[DFT-r2SCAN] trigonal Cs3As2Cl9 (space group P-3m1), neutral missing Cs atom (site 1 of 2), simulation box of 28 atoms: avg. 1NN radial relaxation around the defect (+ outward, − inward) = -0.029 Å, greatest distance moved by any host atom = 0.128 Å
[DFT-r2SCAN] hexagonal SnTaSe2 (space group P63/mmc), neutral missing Ta atom, simulation box of 32 atoms: avg. 1NN radial relaxation around the defect (+ outward, − inward) = -0.032 Å, greatest distance moved by any host atom = 0.136 Å
[DFT-r2SCAN] Ti2Cr2CN3 (space group R-3m), neutral Cr vacancy, 32-atom cell: avg. 1NN radial relaxation around the defect (+ outward, − inward) = 0.073 Å, greatest distance moved by any host atom = 0.109 Å
[DFT-r2SCAN] tetragonal Cr4Mo5 (space group I4/mmm), neutral missing Mo atom (8-fold site), simulation box of 27 atoms: avg. 1NN radial relaxation around the defect (+ outward, − inward) = -0.021 Å, greatest distance moved by any host atom = 0.026 Å
[r2SCAN+D3(BJ)] trigonal CrI3 (space group P-31m), neutral missing Cr atom, simulation box of 24 atoms: avg. 1NN radial relaxation around the defect (+ outward, − inward) = 0.086 Å, greatest distance moved by any host atom = 0.087 Å
[DFT-r2SCAN] TiTa5Pt2 (space group P-4m2), neutral Ta-on-Ti antisite, 32-atom cell: avg. 1NN radial relaxation around the defect (+ outward, − inward) = 0.009 Å, greatest distance moved by any host atom = 0.028 Å
[DFT-r2SCAN] monoclinic Nb3Ti4 (space group P21/m), neutral missing Nb atom (site 1 of 3), simulation box of 28 atoms: avg. 1NN radial relaxation around the defect (+ outward, − inward) = -0.072 Å, greatest distance moved by any host atom = 0.480 Å
[DFT-r2SCAN] tetragonal Ga3Rh2Ru (space group P4/mmm), neutral Ru on the Rh site, simulation box of 24 atoms: avg. 1NN radial relaxation around the defect (+ outward, − inward) = -0.008 Å, greatest distance moved by any host atom = 0.036 Å
[DFT-r2SCAN] tetragonal CuMg7O8 (space group P4/mmm), neutral Mg on the Cu site, simulation box of 64 atoms: avg. 1NN radial relaxation around the defect (+ outward, − inward) = -0.031 Å, greatest distance moved by any host atom = 0.071 Å
[DFT-r2SCAN] ScHf2Pt9 (space group P4/mmm), neutral Hf vacancy, 24-atom cell: avg. 1NN radial relaxation around the defect (+ outward, − inward) = -0.034 Å, greatest distance moved by any host atom = 0.132 Å
[DFT-r2SCAN] rhombohedral ZrTiCN (space group R3m), neutral Ti on the Zr site, simulation box of 28 atoms: avg. 1NN radial relaxation around the defect (+ outward, − inward) = -0.060 Å, greatest distance moved by any host atom = 0.064 Å
[DFT-r2SCAN] PdNi5Se8 (space group I-4m2), neutral Pd-on-Se antisite (next to 4 Ni), 28-atom cell: avg. 1NN radial relaxation around the defect (+ outward, − inward) = 0.129 Å, greatest distance moved by any host atom = 0.330 Å
[DFT-r2SCAN] tetragonal Pd14TiZr (space group P4/mmm), neutral missing Pd atom (site 4 of 5), simulation box of 32 atoms: avg. 1NN radial relaxation around the defect (+ outward, − inward) = -0.049 Å, greatest distance moved by any host atom = 0.079 Å
[DFT-r2SCAN] orthorhombic Al6Cu2Ni3Co (space group Amm2), neutral Al on the Ni site (site 1 of 3), simulation box of 24 atoms: avg. 1NN radial relaxation around the defect (+ outward, − inward) = 0.049 Å, greatest distance moved by any host atom = 0.099 Å
[DFT-r2SCAN] monoclinic Ag2Ca4Sr (space group P21/m), neutral missing Sr atom, simulation box of 28 atoms (remark: doubtful: the result may have an error that comes from the set-up or the analysis): avg. 1NN radial relaxation around the defect (+ outward, − inward) = 0.220 Å
[DFT-r2SCAN] orthorhombic RhIrMo2 (space group Pmm2), neutral Rh on the Mo site (site 1 of 2), simulation box of 32 atoms: avg. 1NN radial relaxation around the defect (+ outward, − inward) = -0.009 Å, greatest distance moved by any host atom = 0.029 Å